crystal & symmetry & case & method & result \\
\hline
chalcopyrite BeGeP$_2$ & - & (100) slab & r²SCAN & E$_{surf}$ 1.18 J/m^2 \\
orthorhombic N$_2$O$_3$Zr$_3$ & Cmcm, No. 63 & vanadium substituting for Zr & the study of a defect (r2SCAN, against HSE06's band edges) & mid-gap defect formation energy in the most favourable chemical-potential limit 2.16 eV \\
Zn15Sn16BSb32 & P-4 & - & HSEsol & calculated VBM–CBM gap 0.00 eV \\
D023 MnPd$_3$ & I4/mmm, No. 139 & (112) slab & r²SCAN & E$_{surf}$ 1.68 J/m^2 \\
monoclinic O$_4$SnZr & P2/c, No. 13 & - & HSE06 & calculated E$_g$ (direct) 5.45 eV; calculated energy gap including spin-orbit interaction 5.29 eV \\
YAsP4 & P21/m & - & r²SCAN & r2SCAN high-frequency relative permittivity 12.08 \\
Zr3Si & P42/n & (111) surface & r2SCAN+rVV10 & E$_{surf}$ 2.16 J/m^2 \\
tetragonal BiHf$_2$ & I4/mmm, No. 139 & - & r2SCAN+rVV10 & atomic volume 23.0 A^3/atom \\
triclinic AgCd$_8$Hg$_3$Se$_{12}$ & P1, No. 1 & - & r2SCAN+rVV10 & atomic volume 28.3 A^3/atom \\
trigonal Al$_{16}$Hf$_{15}$MnTi$_{16}$ & P$\bar{3}$m1, No. 164 & - & r²SCAN & calculated VBM–CBM gap 0.00 eV \\
triclinic Ga$_{15}$Se$_{40}$W & P1, No. 1 & - & r2SCAN+rVV10 & atomic volume 25.6 A^3/atom \\
TlCu2Te3 & Cc & - & r2SCAN+rVV10 & G 16 GPa; E-modulus 43 GPa \\